[r²SCAN+SOC] tetragonal Zn4Cu3La2Mg in P-4m2, neutral La-on-Mg antisite defect (La_Mg), relative to the pure elements, supercell of 40 atoms (remark: doubtful: it includes the strain energy of another functional's geometry): formation energy = 0.1 eV
[rev-vdW-DF2] hexagonal SnPd2Ca in P63/mmc, neutral Ca monovacancy (V_Ca), relative to the pure elements, supercell of 32 atoms (remark: doubtful: it includes the strain energy of another functional's geometry): formation energy = 3.2 eV
[HSE] tetragonal Ta2Sr3O7 in I4/mmm, neutral Ta monovacancy (V_Ta), relative to the pure elements, supercell of 24 atoms (remark: doubtful: it includes the strain energy of another functional's geometry): formation energy = 4.1 eV
[MACE-MPA-0 (machine-learned potential)] rhombohedral AuPdPt2Ba6 in R3, neutral Pd-on-Pt antisite defect (Pd_Pt) (site 1 of 2), relative to the pure elements, supercell of 30 atoms: formation energy = 0.6 eV